Calculated properties

crystal; symmetry; method; remark; ΔHf [eV atom⁻¹]
Ti2N2Se; Cmc21, orthorhombic; DFT-PBEsol; -; -1.23
Hg4Zn4S3Te5; P3m1, trigonal; DFT-PBEsol; -; -0.28
Cs3NbO8; I-42m, tetragonal; vdW-DF-cx; -; -1.72
YSc2AlN4; Cmme, orthorhombic; PET-OMAD-S+D3(BJ) (machine-learned potential); -; -1.79
PbSi2CGe2; P3m1, trigonal; DFT (LDA); doubtful: it includes the strain energy of another functional's geometry; 0.27
spinel In2CdSe4; Fd-3m; PET-OMat-S (machine-learned potential); -; -0.54
LiPd; P-6m2, hexagonal; SevenNet-l3i5 (machine-learned potential); -; -0.44
BaGe; Cmcm; DFT-PBE; -; -0.60
Cu4PAs; P4mm, tetragonal; MACE-MPA-0 (machine-learned potential); -; 0.02
Au2BiAlO4; P-3m1, trigonal; DFT-PBEsol; -; -1.14
SrOs4Sb12; Im-3, cubic; PET-OMAD-S (machine-learned potential); -; -0.14
Co6CrGe6; P6/mmm, hexagonal; DFT-PBE; -; -0.15